DFT results

Co3CuS8 (R-3, rhombohedral), Se(S) center (next to 3 Co and 1 S), 1 in 16 | DFT (PBEsol) | electronic DOS in a window of about ±0.4 eV centered on the Fermi energy 0.551 states/eV per atom
Hf3VS4Se4 (Pm), P substituting for Se (site 3 of 4), 25% P | rVV10 | electronic DOS in a window of about ±0.4 eV centered on the Fermi energy 0.296 states/eV per atom | spin polarisation in the vicinity of the Fermi level 11.00 % | total spin magnetic moment of the cell 0.114 Bohr magnetons | largest local spin magnetic moment μ_spin 0.152 Bohr magnetons
HfIrPdSc (F-43m, cubic) | hybrid DFT (HSE06) | electronic DOS in a window of about ±0.4 eV centered on the Fermi energy 0.456 states/eV per atom
Pt2Ta5W (P-4m2, tetragonal) | hybrid DFT (HSE06) | electronic DOS in a window of about ±0.4 eV centered on the Fermi energy 0.644 states/eV per atom
Au (Im-3m), Ca substituting for Au, 1 in 32 | DFT (r2SCAN) | electronic DOS in a window of about ±0.4 eV centered on the Fermi energy 0.263 states/eV per atom
Co3PtZn5 (Imm2, orthorhombic) | DFT (PBEsol) | electronic DOS in a window of about ±0.4 eV centered on the Fermi energy 0.852 states/eV per atom | spin polarisation in the vicinity of the Fermi level -56.40 % | largest local spin magnetic moment μ_spin 1.001 Bohr magnetons
Ge3Mg4SnSr2 (P-4m2, tetragonal) | optB86b-vdW | electronic DOS in a window of about ±0.4 eV centered on the Fermi energy 0.223 states/eV per atom
GePdTi (P-62m, hexagonal) | DFT (r2SCAN) | electronic DOS in a window of about ±0.4 eV centered on the Fermi energy 0.578 states/eV per atom